r2SCAN+SOC run on SnFeCo2 in P4/mmm finished: DOS within ~0.2 eV of E_F = 0.239 states/eV per atom, maximum site-projected spin moment = 3.163 Bohr magnetons, maximum magnitude of the site-projected orbital moment = 0.050 Bohr magnetons
DFT-HSE06 run on GaZr3N in Cmcm finished: heat of formation = -1.2 eV per atom
DFT-r2SCAN run on wurtzite aluminium nitride in P6_3mc, [0001], [1-100] shear strain component = +2.25% finished: calculated minimum direct band gap = 4.909 eV [experiment: unstrained AlN (P63mc): band gap = 6.02 eV (298 K, direct)]
PET-OMat-S+D3(BJ) (machine-learned potential) run on CaLi4Sb2 in R-3m finished: heat of formation = -0.8 eV per atom
G0W0+BSE run on Al2TeSe4 in I4/m, uniaxial strain ∥ [110]: -3% (remark: doubtful: the k-mesh, or the interpolation on it, may be too coarse) finished: lowest direct exciton binding energy = 0.366 eV
DFT-r2SCAN run on GaYLaGe in Amm2 finished: electron-phonon coupling strength λ = 0.478, electronic mean free path ℓ at 300 K = 3.026 nm
DFT-HSE06 run on CdMgLa2 in P4/mmm finished: heat of formation = -0.3 eV per atom
SOGGA run on PbTa2 in I4/mmm finished: heat of formation = 0.3 eV per atom
DFT-PBEsol run on AgLa2Sr in P4mm finished: V/N = 33 Å^3/atom
DFT-HSE06 run on GaCoBa2 in R3m, same cell size and shape as Ba2PtGa finished: calculated bandgap = 0.0 eV
GAM run on AlScN2 in R-3m, at p = 10 GPa finished: lowest zone-center optical phonon frequency (negative if imaginary) = 206.5 cm^-1
vdW-DF-cx run on TaNS in R-3m finished: calculated minimum direct band gap = 0.687 eV
DFT-PBEsol run on Lu3Li2NaS6 in C2/m finished: static k value = 18
PET-MAD-S 1.6 (machine-learned potential) run on Ga3CuAs2Se2 in P-4m2, at p = 3 GPa finished: lowest zone-center optical phonon frequency (negative if imaginary) = 56.60 cm^-1
PET-OMat-S (machine-learned potential) run on NbPtSi2 in P4/nmm finished: lowest zone-center optical phonon frequency (negative if imaginary) = -29.88 cm^-1
DFT (LDA) run on Ba4SeTe3 in Pmmm, ε_biax = -0.8% in the (001) plane finished: V/N = 39 Å^3/atom